α-cristobalite SiO$_{2}$(101) with a single-silanol density of 4.9 × 10^14 cm⁻², etch step (*CH2)2(*O)SiF + HF(g) + NH3(g) → (*CH2)(*O)SiF2 + *CH3 + NH3(g) (HF breaking the Si-C back bond, with NH3 as the proton's relay; CH2 in place of two of the site's O neighbours), periodic surface cell, 1.63 nm² in area | rev-vdW-DF2//r2SCAN+rVV10 (remark: not checked against measurements; a proton is already shared or passed in the adsorbed state) | co-adsorption energy of both molecules before reaction (negative if bound) -1.55 eV